DFT results

Formula; Case; Theory; Minimum bond length r_min(W–F) [Å]; Length of the longest tungsten–fluorine bond [Å]; Tungsten–oxo bond distance [Å]; Bond length R(W–OH) [Å]
[WOF3(OH)2]2− in water; S = 1/2 state in an octahedral environment; B3LYP-D4/C-PCM with no outer waters; 2.026; 2.058; 1.753; 1.998